Computed values

hexagonal WN (P-6m2), sheared by +3.6% between the [1-100] and [11-20] axes
functional: GGA-PBEsol
remark: without LO-TO splitting
highest-frequency Γ mode without LO–TO splitting: 483 1/cm

cubic IrVGe (F-43m)
functional: LDA (VWN)
remark: doubtful: the gap is so narrow that the bands may be inverted
average electron effective mass: 0.35 m0

tetragonal CdNaCsTe2 (I-4m2)
functional: r2SCANh
calculated minimum vertical band gap: 2.136 eV

cubic AlInPd2 (Fm-3m)
functional: r²SCAN
electronic mean free path ℓ at 300 K: 11.38 nm

monoclinic Ga2Sb2SeSTe4 (P2/m)
functional: HSE06+D3(BJ)
bulk elastic modulus: 43 GPa

CaZrB4 (P6/mmm)
functional: r²SCAN
cell volume per atom: 11.2 Å³/atom

trigonal Bi2Mg2Ca (P-3m1), (0001) biaxial strain, ε_∥ = +1.5%, ε_⊥ = 0
functional: PET-OMAD-S (machine-learned potential)
strain energy per atom: 3.695 meV/atom
mean in-plane stress σ_∥ (positive = tensile): 1.317 GPa

CoAl2 (Fm-3m)
functional: LDA
heat of formation: -0.35 eV per atom